Calculated properties

Task: estimate the DFT (PBEsol) result for BeZn2CdTe4 (P-42m).
Answer: static dielectric constant 11.0

Task: estimate the DFT (r2SCAN) result for Zn₂Pt₂YSr (#164) (remark: doubtful).
Answer: density of states within about 0.2 eV of the Fermi level 0.565 states/eV per atom

Q: What does DFT (r2SCAN) give for TaSrO₃ (#127)?
A: The formation energy is -3.12 eV/atom.

Q: What does DFT (r2SCAN) give for ordered Zn₀.₂Cd₀.₈S₀.₄Se₀.₆ (#44)?
A: The electron effective mass is 0.12 m_e.

Task: estimate the DFT (PBEsol) result for YEu₄Ba (#123) (remark: without LO-TO splitting).
Answer: highest zone-center phonon 109 cm-1

Task: estimate the DFT (r2SCAN) result for Co8AgPd (C2/m).
Answer: volume 12.0 Å³/atom

Q: What does r²SCAN+D4 give for CdAg₄N₂ (#166)?
A: The calculated band gap is 0.00 eV.

Q: What does DFT (PBEsol) give for ordered In₀.₇₅Ga₀.₂₅As₀.₇₅Sb₀.₂₅ (#6) (at the lattice parameters of In₃GaP₃Sb) (remark: without LO-TO splitting)?
A: The highest zone-center phonon is 252 cm-1.

Task: estimate the r²SCAN+rVV10 result for Pt₂LaCaAs₂ (#164).
Answer: formation energy -1.30 eV/atom

Q: What does DFT (PBEsol) give for WZrTiN₃ (#174)?
A: The formation energy is -1.27 eV/atom.

Task: estimate the GW (G₀W₀@PBEsol) result for ordered WSe₁.₅Te₀.₅ (#156) ((0001)-plane biaxial strain: +3%, cell clamped out of plane).
Answer: calculated smallest direct gap 1.155 eV

Task: estimate the rVV10 result for Sn₃HfSSe₇ (#156) ((0001)-plane biaxial strain: +2.4%, cell clamped out of plane).
Answer: lowest optical phonon at the zone centre (negative if imaginary) 12.86 cm⁻¹

Task: estimate the r²SCAN+rVV10 result for Cs₂TeBr₃Cl₃ (#8) (remark: doubtful).
Answer: electron effective mass 0.49 m_e

Q: What does DFT (r2SCAN) give for Zn4S3Se (R3m) (remark: doubtful)?
A: The lattice thermal conductivity along the c axis at 300 K is 15.03 W/(m K).

Task: estimate the PET-OMat-S (machine-learned potential) result for ZnCuAuHf (#216) (remark: without LO-TO splitting).
Answer: highest zone-center phonon 148 cm-1

Task: estimate the OFR2 result for Nb6IrSn (Pm-3).
Answer: volume 17.5 Å³/atom